First-principles data

IrAg6F12 (R-3, rhombohedral); HSE06; sizes of the largest moments within atomic spheres (Ir) 0.55 μB; sizes of the largest moments within atomic spheres (Ag) 0.22 μB
Sc3Te (Pnma); r2SCAN; electrons per atom (filled shells, Sc 3d) 2.0; band centre from the Fermi level (filled shells, Sc 3d) -1.15 eV; electrons per atom (filled shells, Te 5s) 1.7; band centre from the Fermi level (filled shells, Te 5s) -12.90 eV; electrons per atom (filled shells, Te 5p) 4.5; band centre from the Fermi level (filled shells, Te 5p) -4.74 eV
C14H10O2N4 (P-1); r²SCAN+rVV10; hole mass (at 7° from the normal to the bc plane) 2.4 m_e; hole mass (at 18° from the normal to the ab plane) 7.3 m_e; hole mass (at 18° from b) 37 m_e
NbMnSr2O6 (C2/c, monoclinic); r²SCAN+U; hole mass (along [101]) 0.94 m_e; hole mass (along b) 1.2 m_e; hole mass (at 2° from [10−1]) 1.5 m_e
AuPdSe4 (C2/m, monoclinic); r2SCAN; interband ε2 (0.5 eV) 78; interband ε2 (0.75 eV) 74; interband ε2 (1 eV) 59; interband ε2 (1.25 eV) 41; interband ε2 (1.5 eV) 30; interband ε2 (2 eV) 19
PuU2Ba3O9 (Cm, monoclinic); r²SCAN+U; distance to the next valence band of its spin 0.02 eV; distance to the valence top of the other spin 2.90 eV
ZrFe4Pt (F-43m); r2SCAN; mean Bader charge (Zr) 1.64 e; mean Bader charge (Fe) -0.10 e; mean Bader charge (Pt) -1.25 e
Pt2SrSb2 (I4/mmm, tetragonal); r2SCAN; resistivity times mean free path along worst axis 16.7 ×10⁻¹⁶ Ω m²